Calculated properties

| crystal | symmetry | system | method | result | experiment |
|---|---|---|---|---|---|
| Li$_2$RhSi$_3$ | P6$_3$/mmc, #194 | element: Si | a learned potential, harmonic, on a structure that the potential relaxed and DFT didn't | lowest optical phonon at Γ (negative if imaginary) by a learned potential 160 cm⁻¹; highest phonon at Γ without the LO shift by a learned potential 516 cm⁻¹; lowest phonon among the waves that double the cell (negative if imaginary) by a learned potential 90 cm⁻¹; most imaginary phonon (negative, or 0 if there is none) by a learned potential 0 cm⁻¹; top of the phonon spectrum by a learned potential 516 cm⁻¹; mean phonon frequency by a learned potential 263 cm⁻¹ | - |
| CsP$_4$O$_6$Cl | P6/mmm, #191 | - | r²SCAN+rVV10 | formation energy -1.75 eV/atom | - |
| BaCo2In6Ga3 | P6/mmm | - | DFT (PBEsol) | density 7.77 g/cm³; states at Fermi level 0.19 per eV per atom | - |
| NaAuS | Cmcm, #63 | - | HSE06 hybrid DFT | formation energy -0.72 eV/atom | - |
| Rb$_2$PbBr$_6$ | I4/m, #87 | - | r²SCAN+rVV10 | volume 33.9 Å³/atom | - |
| AuBr3Cs perovskite | I4/mmm | - | PBE0 | computed band gap 2.21 eV | optical gap 1.6 eV (distorted perovskite, optical reflectivity) |
| Ca$_2$SbO$_3$(OH)$_3$ | P6$_3$cm, #185 | - | a learned potential, harmonic, on a structure that the potential relaxed and DFT didn't | lowest optical phonon at Γ (negative if imaginary) by a learned potential 36 cm⁻¹; highest phonon at Γ without the LO shift by a learned potential 3130 cm⁻¹; lowest phonon among the waves that double the cell (negative if imaginary) by a learned potential 26 cm⁻¹; most imaginary phonon (negative, or 0 if there is none) by a learned potential 0 cm⁻¹; top of the phonon spectrum by a learned potential 3138 cm⁻¹; mean phonon frequency by a learned potential 690 cm⁻¹ | - |
| Li3NbS4 | P-43m | - | r2SCAN meta-GGA | computed least direct gap 3.39 eV | - |
| Hg24Pb17Se11 | Amm2 | - | r2SCAN meta-GGA | net magnetic moment 0.00 μB/atom | - |
| BaPdSi | P213 | - | r²SCAN+rVV10 | formation energy -0.80 eV/atom | - |
| Li2HgAl | P4/mmm | - | r2SCAN meta-GGA | width of the hyperbolic range of photon energy 0.00 eV; chroma C* 4; lightness L* 91; redness a* -3; yellowness b* -3; least plasma energy over polarisations 7.60 eV | - |
| HfZrN2 | R-3m | compare: structure | DFT-LDA | volume in LDA 11.37 Å³ per atom; formation energy in LDA -2.132 eV per atom | - |
| In$_2$Ga$_4$O$_9$ | P6$_3$/mcm, #193 | - | r2SCAN meta-GGA | hole mass in the heaviest direction 8.73 mₑ; holes' distance to the next band at their edge 0.26 eV; electrons' least distance to the next band, among the states near their edge 1.85 eV; holes' least distance to the next band, among the states near their edge 0.06 eV; distance from the electrons' edge to the other spin's 0.00 eV; distance from the holes' edge to the other spin's 0.00 eV | - |
| Tl$_2$HgSnS$_4$ | I-42m, #121 | - | r²SCAN+rVV10 | density-of-states mass of the electrons 0.59 mₑ; electron mass in the lightest direction 0.45 mₑ; electron mass in the heaviest direction 0.67 mₑ; electrons' distance to the next band at their edge 1.31 eV; density-of-states mass of the holes 0.71 mₑ; hole mass in the lightest direction 0.48 mₑ | - |
| Pb2BiVO6 | Cmc21 | - | HSE06 hybrid DFT | computed least direct gap 3.99 eV | - |
| Pb$_2$HfTiO$_6$ | I4mm, #107 | - | r2SCAN meta-GGA | volume 13.4 Å³/atom | - |
| KSbO$_2$ | C2/c, #15 | - | HSE06 hybrid DFT | computed band gap 2.93 eV | - |
| Bi4Ti3O12 | Aea2 | - | G₀W₀@r²SCAN (with r²SCAN's spin-orbit coupling added) | computed least direct gap by G0W0 with spin-orbit coupling 4.03 eV; computed excess of the least direct gap over the band gap by G0W0 with spin-orbit coupling 0.15 eV | - |
| NiCoF$_6$ | P-1, #2 | - | r²SCAN+U | density 4.25 g/cm³ | - |
| MgCu2-type CeOs$_2$ | - | - | r2SCAN meta-GGA | density 15.81 g/cm³; energy above competing phases 15 meV/atom; cohesive energy 6.96 eV/atom; states at Fermi level 0.90 per eV per atom | - |
| NaBaLuF$_6$ | P312, #149 | - | r2SCAN meta-GGA | density 4.62 g/cm³; cohesive energy 5.37 eV/atom | - |
| LaTeCl | P4/nmm, #129 | - | r2SCAN meta-GGA | electronic permittivity by r2SCAN 7.50 | - |
| K2HgF4 | I4/mmm | - | r²SCAN+rVV10 | lowest optical vibration at Γ -70 cm⁻¹; highest vibration at Γ, with the longitudinal shift 463 cm⁻¹ | - |
| AgFe$_2$GaTe$_4$ | I-42m, #121 | - | r²SCAN+rVV10 | hole mass in the heaviest direction 5.60 mₑ; holes' distance to the next band at their edge 0.12 eV; electrons' least distance to the next band, among the states near their edge 0.07 eV; holes' least distance to the next band, among the states near their edge 0.00 eV | - |